Calculated properties

Compound; Case; Functional; Remark; k_stretch(Cd–As) for the 4 nearest As atoms [eV/Å²]
zinc blende indium(III) arsenide; point defect Cd_{In}, charge state -1; PBEsol; the host's gap nearly or wholly closes in this functional; 4.3